{"compound": "wurtzite Zn0.67Mg0.33O with scandium substituted on 12.5% of cation sites and a compensating cation-vacancy concentration of 6.25% of cation sites", "system": "fully relaxed, single Zn23Mg16Sc6O48 SQS", "method": "PBEsol", "remark": "not checked against measurements; functionals disagree widely", "electromechanical coupling kt² [%]": 33.4}
{"compound": "wurtzite AlN with In on 8.33% of the cation sites and Gd on 8.33% of the cation sites", "system": "stress-free, one quasi-random Al40In4Gd4N48 cell", "method": "LDA", "remark": "the same calculation in r2SCAN+rVV10 missed its lab check", "electromechanical coupling kt² [%]": 7.6}